Simulation summary

| compound | symmetry | case | method | remark | result |
|---|---|---|---|---|---|
| uncovered (111) face of nickel | - | surface Ni atom (bonded to 9 Ni, and to Zn of the adsorbate; level with the adsorbate-free surface's top heavy atom; one of 3 alike) beside the adsorbed product of the step ZnEt2 → ZnEt* + Et*, surface concentration Γ = 1.20 nm⁻² | PBEsol ΔSCF on r²SCAN+rVV10 geometries | its lab check passed, but had no case like this; its calibration, in a metal, may not carry over; the product may have lower forms; about the mean of a spin-split line | Ni 2p3/2 core-level binding energy relative to E$_{F}$ (calibrated against one experimental peak) 851.91 eV |
| Si0.5Ge0.5(100)-(2×1), with one H on each dimer atom | - | Zn atom (in C2H5Zn; bonded to C, and to Si of the surface) of the adsorbed product of the step Si-H* + ZnEt2 → Si-ZnEt* + C2H6, coverage 0.82 per nm² | PBEsol ΔSCF on r²SCAN+rVV10 geometries | its lab check passed, but had no case like this; one random arrangement of the alloy; its calibration, in a metal, may not carry over; the product may have lower forms | binding energy E$_{b}$ of the zinc 2p3/2 level with respect to the vacuum level of the surface without adsorbates (calibrated to one measured line) 1026.97 eV |
| single H adatom on 1L-WS$_{2}$ | - | - | rev-vdW-DF2 | the same calculation in r2SCAN+rVV10 missed its lab check on barriers | hopping barrier along the easiest diffusion direction 0.274 eV |
| 4H-SiC | - | complex formed by Sc substituting for Si and Ti substituting for Si, 4H polytype, charge 0, spin 1/2, on the quasi-cubic site of Si and the quasi-cubic site of Si, about C1 symmetry, nucleus: C with 4 Si at 1.87 to 1.90 Å, 2.8 Å from the atom with the most spin, the lower in isotropic coupling's size of 2 such | DD-PBE0 on HSE06 geometries | - | A$_{iso}$(¹³C) 12.6 MHz; ¹³C anisotropic hyperfine parameter b (A∥ = a + 2b) 7.32 MHz; spin density integrated over the atom's Voronoi cell 0.066 electrons |
| α-Al2O3 | R-3c | Cl on O's site next to F on O's site, charge -1, spin 1/2, about C1 symmetry | PBEsol on HSE06 geometries | this charge is never the stable one | sum of Al atomic spin populations 0.66 electrons; sum of Cl atomic spin populations 0.03 electrons; sum of F atomic spin populations 0.05 electrons; sum of O atomic spin populations 0.26 electrons |
| amorphous 2:3:1 indium-gallium-zinc oxide | - | Ga atom (bonded to 4 O at 1.84 to 1.92 Å), defect-free, melt-quenched sample 5 | r²SCAN with semicore states | such values missed their lab check; a learned potential made the glass | ⁷¹Ga QCC (C_Q) -12.6 MHz |
| an O vacancy near the interface of amorphous HfO2 on amorphous SiO2 | - | 5.6 Å into the amorphous HfO2 from interface 2, total charge +1, reaction: H in the O vacancy → the vacancy + H on a nearby anion | HSE06 + transition-state theory with a kT/h prefactor | one path at one site in one model; not checked against measurements | common logarithm of the forward rate coefficient in s⁻¹, with zero-point correction, at 125 °C -26.6; common logarithm of the forward rate coefficient in s⁻¹, with zero-point correction, at 400 °C -10.2 |
| the gas-phase dissociation CoCp(py)⁺ → CoCp + pyridine⁺ | - | py: pyridine | ωB97M-V//ωB97X-D3(BJ) | not checked against measurements | 0 K dissociation energy 5.05 eV |
| In-Ga-O in the amorphous phase (In:Ga at. ratio 1:2) | - | O atom (bonded to 2 In and 2 Ga; to 2 In and 1 Ga without the defect; 3.41 Å from the defect) at interstitial H (charge -1; as a hydroxyl; nearest metals In at 2.5 Å, In at 2.5 Å, In at 2.5 Å, Ga at 2.9 Å and Ga at 3.1 Å) | LAK on r²SCAN geometries | such values missed their lab check; a learned potential made the glass; metals trap two of the electrons, and in HSE06 such forms are almost never as stable as charge +1; includes a lasting rearrangement of the glass | ¹⁷O C_Q 1.61 MHz |
| ferroelectric Pca2_1 ZrO$_{2}$(001) film sandwiched between Mo(110) electrodes under short-circuit conditions | - | 8-cation-layer film, bcc Mo coherently strained to the film, atomically sharp interfaces, monodomain, polarization referenced to cubic fluorite, top interface: −1/2 O and +1/2 N per outermost cation, polarization toward the top interface | r²SCAN+rVV10 | not checked against measurements | change in electron barrier height at the top interface relative to the stoichiometric interface -0.78 eV |
| Zn-doped GaP (F-43m, 3.9×10²⁰ cm⁻³, 1.56% of Ga sites substituted) | - | periodically repeated neutral dopants, lattice constants fixed at the undoped r2SCAN values | r2SCAN | not checked against measurements | (E$_{VBM}$ − E$_{F}$)_SOC − (E$_{VBM}$ − E$_{F}$)_noSOC for the rigid-band pristine host with the same number of holes 0.026 eV |
| the reaction Ni(EtCp)2* → Ni(EtCp)* + (EtCp)* on Ni/Si-terminated NiSi(111) precovered with 3.9 CH3 per nm² | - | 1.54 nm² cell | harmonic transition-state theory on optB88-vdW//rev-vdW-DF2 | the same calculation in rev-vdW-DF2 missed its lab check on clean surfaces' barriers; a lower path may have been missed; DFT didn't follow the whole path; may be too fast, as any rise to the separated fragments isn't counted | log10 k$_{fwd}$ (s⁻¹) at 200 °C 0.4; log10 k$_{fwd}$ (s⁻¹) at 300 °C 2.6; log10 k$_{fwd}$ (s⁻¹) at 400 °C 4.1 |
| amorphous 3:2:1 indium-gallium-zinc oxide | - | O atom (bonded to 3 In and 1 Zn; 2.95 Å from the defect) at an O vacancy holding one H (charge -1; as H on metal; the missing O was bonded to 2 In, 1 Ga and 1 Zn; nearest metals Ga at 1.6 Å, In at 2.1 Å, In at 2.2 Å, Zn at 2.9 Å and Zn at 3.0 Å) | r2SCAN | not checked against measurements; a learned potential made the glass; it may ionize in a larger cell; metals trap two of the electrons, and in HSE06 such forms are almost never as stable as charge +1; without the cell's charged background, about 0.2 eV higher per unit of positive charge; with the core hole its sign may differ | initial-state ΔBE(O 1s) vs. the O mean in the defect-free film -0.64 eV; initial-state O 1s core-level shift (CLS) from the same atom's binding energy in the pristine structure -0.19 eV |
| (110) slab in vacuum with 10 cation layers cleaved from bulk rock-salt AlN (space group Fm-3m) | - | 5 adsorbed H$_{2}$O per face in a 2×2 cell (46 Å²) | r²SCAN on r²SCAN+rVV10 geometries | the same calculation in r2SCAN+rVV10 missed its lab check | γ$_{surf}$ (mean of both faces, relative to the crystal and free H2O at 0 K) -2.77 J/m2; [E(slab + n H$_{2}$O) − E(bare slab) − n E(H$_{2}$O)]/n -3.625 eV |
| reaction between surface-bound TaNI$_{3}$ and one hydrogen adatom to give TaNI$_{2}$ and HI, both adsorbed, on the N-terminated (10-11) face of epsilon-phase TaN | - | - | RPBE//rev-vdW-DF2 | the barrier may be too low, as DFT didn't follow the whole path; the saddle is mainly another motion than the bond's breaking | activation energy relative to the separately adsorbed reactants 2.54 eV |
| amorphous In-Ga-Zn oxide (In:Ga:Zn = 2:1:3) | - | 90 O atoms, defect-free, quenched sample 3 | LAK on r²SCAN geometries | such values missed their lab check; a learned potential made the glass | mean absolute C_Q(¹⁷O) (all sites) 2.95 MHz; ⟨abs(C_Q)⟩ of ¹⁷O over the 32 sites with 3 metal–O bonds each 4.15 MHz; ⟨abs(C_Q)⟩ of ¹⁷O over the 57 sites with 4 metal–O bonds each 2.29 MHz |